Calculations on trigonal Ru₅Pt₂Si₂Ge₂ (space group No. 156) (at p = 15 GPa) with DFT-PBEsol yield an electronic density of states near the Fermi level (within about 0.4 eV) of 0.626 states/eV per atom. With DFT (LDA), we obtain for orthorhombic MnAl₂Ge (space group No. 63) (without spin polarization) an electronic density of states near the Fermi level (within about 0.4 eV) of 0.575 states/eV per atom and an energy relative to the FM-initialized state of 0.00 meV per Mn atom. Calculations on TaTiIr10 (space group Pmmm) (-1% biaxial strain in the (001) plane) with MS-B86bl yield an electronic density of states near the Fermi level (within about 0.4 eV) of 0.737 states/eV per atom. Calculations on Ta11Mo (space group Cmmm) with DFT-PBEsol yield an electronic density of states near the Fermi level (within about 0.4 eV) of 1.206 states/eV per atom. With r2SCAN+D3(BJ), we obtain for trigonal Ga₃B₃As₄Sb₂ (space group No. 156) (keeping the Al₃B₃As₄Sb₂ lattice) an electronic density of states near the Fermi level (within about 0.4 eV) of 0.102 states/eV per atom. Calculations on monoclinic WMo₂VO₈ (space group No. 10) with M11-L yield an electronic density of states near the Fermi level (within about 0.4 eV) of 0.522 states/eV per atom. With DFT-PBEsol, we obtain for orthorhombic Sr₉Cd₄Bi₉ (space group No. 55) ((010) in-plane biaxial strain of +2%) an electronic density of states near the Fermi level (within about 0.4 eV) of 0.289 states/eV per atom, a strain energy of 4.953 meV/atom and a mean in-plane stress (negative in compression) of 1.127 GPa. Calculations on trigonal ordered Zr₀.₂Ti₀.₈Se₂ (space group No. 164) with r2SCAN+rVV10 yield an electronic density of states near the Fermi level (within about 0.4 eV) of 0.288 states/eV per atom. With DFT-r2SCAN, we obtain for monoclinic Mg₅ZrTa₃ (space group No. 15) an electronic density of states near the Fermi level (within about 0.4 eV) of 0.537 states/eV per atom and an energy relative to the Imm2 ordering of 0.273 meV/atom. Calculations on VPtSe2Te2 (space group Cm) (spins parallel) with rVV10 yield an electronic density of states near the Fermi level (within about 0.4 eV) of 0.504 states/eV per atom, a spin polarization around the Fermi energy of 42.18 % and a maximum atom-resolved spin moment of 0.981 μB. Calculations on orthorhombic Ti₃Co₂Si₃ (space group No. 63) (+2.4% uniaxial deformation along [010]) with WC yield an electronic density of states near the Fermi level (within about 0.4 eV) of 0.796 states/eV per atom. With vdW-DF3-opt1, we obtain for tetragonal Pt₆CuSb (space group No. 123) (P4/mmm-ordered, unlike-pair fraction 67%) (remark: doubtful) an electronic density of states near the Fermi level (within about 0.4 eV) of 0.754 states/eV per atom. Calculations on Y2Ni8SiGe (space group Immm) with SCAN+rVV10 yield an electronic density of states near the Fermi level (within about 0.4 eV) of 0.626 states/eV per atom. With rev-vdW-DF2, we obtain for monoclinic PtPdSe₃S (space group No. 12) (P1̄-ordered, unlike-pair fraction 46%) (remark: doubtful: it relaxed to a cell whose proportions differ from the given one's by over 8%) an electronic density of states near the Fermi level (within about 0.4 eV) of 0.341 states/eV per atom and an energy relative to the Cm ordering of -41.78 meV/atom. With BEEF-vdW, we obtain for orthorhombic La₂Cu₂O₅ (space group No. 55) ((001) in-plane biaxial strain of +2.4%, no out-of-plane cell relaxation) an electronic density of states near the Fermi level (within about 0.4 eV) of 0.253 states/eV per atom. Calculations on orthorhombic Ta₄IrCu₃Al₄ (space group No. 38) (at p = 10 GPa) with DFT (LDA) yield an electronic density of states near the Fermi level (within about 0.4 eV) of 0.568 states/eV per atom.